Crystal & Case & Method & Remark & Result \\
\hline
(001)-oriented monoclinic HfO2 on amorphous SiO2 & O atom (bonded to 1 Al at 1.90 Å and 2 Hf at 2.15 to 2.19 Å; bonded to the added Al; 1.8 Å into the monoclinic HfO2 from the interface) at an O vacancy with 2 Al in place of 2 Hf beside it (charge -2; 1.3 Å into the monoclinic HfO2 from the interface) in a stack & HSE06 ΔSCF & atoms' shifts narrowly missed their lab check; one small model of the interface; includes a wider rearrangement of the stack & XPS binding-energy shift of O 1s from the same atom's defect-free value -0.56 eV \\
amorphous Al2O3 on bixbyite In2O3(001) & O atom (bonded to 2 Al at 1.84 to 1.96 Å and 1 In at 2.21 Å; 2.0 Å from the defect's centre; 0.5 Å into the amorphous Al2O3 from the interface) at an O vacancy (charge 0; 0.1 Å into the amorphous Al2O3 from the interface) in a stack & PBEsol ΔSCF on HSE06 geometries & atoms' shifts narrowly missed their lab check; one small model of the interface; includes a wider rearrangement of the stack & XPS binding-energy shift of O 1s from the same atom's defect-free value 0.79 eV; initial-state contribution to the O 1s core-level shift relative to the same atom without the defect 0.97 eV; final-state contribution to the O 1s core-level shift relative to the same atom without the defect -0.18 eV \\
amorphous HfO2 film on amorphous InGaZnO4 & O atom (bonded to 1 Ga at 1.79 Å, 1 Zn at 1.95 Å and 1 In at 2.23 Å; 2.7 Å from the defect's centre; 5.0 Å into the amorphous InGaZnO4 from the interface) at an O vacancy (charge +2; 6.3 Å into the amorphous InGaZnO4 from the interface) in a stack & r²SCAN ΔSCF on HSE06 geometries & atoms' shifts narrowly missed their lab check; one small model of the interface; includes a wider rearrangement of the stack; atoms move off their sites & oxygen 1s binding energy minus its average over the interior of the amorphous InGaZnO4 lacking the defect 0.07 eV \\
glassy Ga2O3 & O atom (neighbours Ga at 1.85 Å (which has 5 O), Ga at 1.90 Å (5 O), Ga at 1.94 Å (4 O); 2.62 Å from the defect) at interstitial H (charge -1; as H on metal; nearest metals Ga at 1.7 Å, Ga at 1.8 Å, Ga at 2.6 Å, Ga at 2.9 Å and Ga at 3.2 Å) & HSE06 ΔSCF on r²SCAN geometries & not checked against measurements; a learned potential made the glass; usually not the lowest form at this charge; without the cell's charged background, about 0.2 eV higher per unit of positive charge & ΔE_B(O 1s) with respect to the pristine-film O average -0.72 eV \\
hydroxylated wurtzite ZnO(0001) (5.6 bridging OH/nm²) & O atom (bonded to H and C, and to Zn of the surface; accepting an H bond from O, donating an H bond to O) of intact adsorbed acetylacetone (enol), coverage 0.92 × 10¹⁴ cm⁻² & HSE06 ΔSCF on r²SCAN+rVV10 geometries & not checked against measurements; the slab has an unscreened polarization field; at best metastable, as a reacted form is lower; a bond of the surface opens & ΔE_B O 1s vs. gas-phase Hacac O bonded to H and C -3.16 eV \\
amorphous In-Zn oxide (In:Zn = 1:3) & O atom (neighbours Zn at 1.98 Å (which has 4 O), Zn at 2.02 Å (4 O), In at 2.17 Å (5 O), In at 2.37 Å (6 O)), defect-free, quenched sample 6 & HSE06 ΔSCF on r²SCAN geometries & not checked against measurements; a learned potential made the glass & ΔE_B(O 1s) with respect to the pristine-film O average 0.33 eV \\
amorphous gallium zinc oxide with an atomic Ga:Zn ratio of 1:2 & O atom (neighbours Zn at 1.95 Å (which has 4 O), Zn at 2.00 Å (4 O), Ga at 2.04 Å (4 O), Zn at 2.05 Å (4 O); 2.57 Å from the defect) at interstitial H (charge -1; as H on metal; nearest metals Ga at 1.7 Å, Zn at 1.7 Å, Ga at 2.6 Å, Zn at 2.9 Å and Zn at 3.3 Å) & LAK ΔSCF on r²SCAN geometries & not checked against measurements; a learned potential made the glass; usually not the lowest form at this charge; without the cell's charged background, about 0.2 eV higher per unit of positive charge & ΔE_B(O 1s) with respect to the pristine-film O average 0.00 eV \\
amorphous gallium zinc oxide with an atomic Ga:Zn ratio of 5:1 & O atom (neighbours Ga at 1.83 Å (which has 4 O), Ga at 1.87 Å (5 O), Ga at 1.93 Å (5 O); 2.48 Å from the defect) at an O vacancy holding two H (charge 0; as two H on metals; the missing O was bonded to 3 Ga; nearest metals Ga at 1.9 Å, Ga at 2.1 Å, Ga at 2.6 Å, Ga at 3.0 Å and Ga at 3.4 Å) & r²SCAN ΔSCF & not checked against measurements; a learned potential made the glass & ΔE_B(O 1s) with respect to the pristine-film O average -0.02 eV \\